DFT results

## amorphous-phase SrTiO₃, reaction Sr-O + H2O → Sr-OH + H-O of one molecule with one Sr-O bond, at one 2.76 Å bond picked for a low transition state, with the attacked Sr bonded to 7 O, and the leaving O to 2 Ti and 2 Sr at angles of 93°, 95° and 135° to the bond, with the molecule beside it, before it reacts
r2SCAN+rVV10 results
remark: a learned potential made the glass; other bonds change too
distance from the attacked Sr to the leaving O: 2.74 Å
distance from the attacked Sr to the molecule's O: 2.94 Å
distance from the molecule's O to the transferred H: 0.99 Å
distance from the leaving O to the transferred H: 1.89 Å